{"formula": "K2Ag2Zn15", "sg": "R-3m", "xc": "r2SCAN meta-GGA", "density ρ [g/cc]": 6.56, "energy above the convex hull of competing phases [meV/atom]": 80, "cohesive energy per atom [eV atom⁻¹]": 1.57, "density of states at the Fermi energy [per eV per atom]": 0.28}
{"formula": "praseodymium phosphide (Pr3P2)", "sg": "C2/m, No. 12", "xc": "r2SCAN+D4", "density ρ [g/cc]": 5.29, "energy above the convex hull of competing phases [meV/atom]": 44, "density of states at the Fermi energy [per eV per atom]": 0.66}
{"formula": "ZnInSbSe", "sg": "R3m", "xc": "r2SCAN+rVV10", "density ρ [g/cc]": 5.47, "energy above the convex hull of competing phases [meV/atom]": 137, "cohesive energy per atom [eV atom⁻¹]": 2.82}
{"formula": "LaAsO3", "sg": "P2_1/m, No. 11", "xc": "r2SCAN meta-GGA", "density ρ [g/cc]": 6.13, "energy above the convex hull of competing phases [meV/atom]": -34, "cohesive energy per atom [eV atom⁻¹]": 5.73}
{"formula": "Ta4NiAl", "sg": "P4/nbm", "xc": "r2SCAN meta-GGA", "density ρ [g/cc]": 13.76, "energy above the convex hull of competing phases [meV/atom]": 57, "cohesive energy per atom [eV atom⁻¹]": 6.90, "density of states at the Fermi energy [per eV per atom]": 0.66}
{"formula": "intermetallic MnCuGa", "sg": "P6_3/mmc, No. 194", "xc": "r2SCAN meta-GGA", "density ρ [g/cc]": 7.57, "energy above the convex hull of competing phases [meV/atom]": -2, "cohesive energy per atom [eV atom⁻¹]": 3.51, "density of states at the Fermi energy [per eV per atom]": 0.28}
{"formula": "magnesium ruthenium oxide (Mg2Ru3O8)", "sg": "C2/m, No. 12", "xc": "r2SCAN meta-GGA", "density ρ [g/cc]": 5.55, "energy above the convex hull of competing phases [meV/atom]": 103, "cohesive energy per atom [eV atom⁻¹]": 5.10}
{"formula": "intermetallic La6Ir3Ag", "sg": "Cm, No. 8", "xc": "r2SCAN meta-GGA", "density ρ [g/cc]": 8.70, "energy above the convex hull of competing phases [meV/atom]": 72, "cohesive energy per atom [eV atom⁻¹]": 5.37, "density of states at the Fermi energy [per eV per atom]": 0.82}
{"formula": "ScIn3O6", "sg": "Ia-3", "xc": "r2SCAN meta-GGA", "density ρ [g/cc]": 6.27, "energy above the convex hull of competing phases [meV/atom]": 29, "cohesive energy per atom [eV atom⁻¹]": 5.15}
{"formula": "copper manganese selenide (Cu4MnSe4)", "sg": "I-42m, No. 121", "xc": "r2SCAN+rVV10", "density ρ [g/cc]": 6.05, "energy above the convex hull of competing phases [meV/atom]": 31, "cohesive energy per atom [eV atom⁻¹]": 3.75, "density of states at the Fermi energy [per eV per atom]": 0.46}
{"formula": "rhodium palladium silicide (RhPd3Si8)", "sg": "Pm-3m, No. 221", "xc": "r2SCAN meta-GGA", "density ρ [g/cc]": 5.75, "energy above the convex hull of competing phases [meV/atom]": 153, "cohesive energy per atom [eV atom⁻¹]": 4.84, "density of states at the Fermi energy [per eV per atom]": 0.21}
{"formula": "La5Te3", "sg": "Pnma", "xc": "r2SCAN meta-GGA", "density ρ [g/cc]": 6.90, "energy above the convex hull of competing phases [meV/atom]": 70, "cohesive energy per atom [eV atom⁻¹]": 4.61, "density of states at the Fermi energy [per eV per atom]": 0.76}
{"formula": "titanium zinc nitride (Ti3Zn2N)", "sg": "P4_132, No. 213", "xc": "r2SCAN+rVV10", "density ρ [g/cc]": 6.08, "energy above the convex hull of competing phases [meV/atom]": 48, "cohesive energy per atom [eV atom⁻¹]": 4.69, "density of states at the Fermi energy [per eV per atom]": 0.74}
{"formula": "Gd2NBr3", "sg": "P-1, No. 2", "xc": "r2SCAN meta-GGA", "density ρ [g/cc]": 5.78, "energy above the convex hull of competing phases [meV/atom]": -60, "cohesive energy per atom [eV atom⁻¹]": 4.90}
{"formula": "bismuth copper telluride (BiCuTe2)", "sg": "P3m1, No. 156", "xc": "r2SCAN+rVV10", "density ρ [g/cc]": 7.49, "energy above the convex hull of competing phases [meV/atom]": 42, "cohesive energy per atom [eV atom⁻¹]": 3.05}
{"formula": "nickel selenide (Ni2Se)", "sg": "P4/nmm, No. 129", "xc": "r2SCAN meta-GGA", "density ρ [g/cc]": 8.40, "energy above the convex hull of competing phases [meV/atom]": 236, "cohesive energy per atom [eV atom⁻¹]": 3.95, "density of states at the Fermi energy [per eV per atom]": 0.85}